Computed values

[GGA-PBEsol] FePt2Ni4 intermetallic in C2/m: net spin moment = 0.9 μB/atom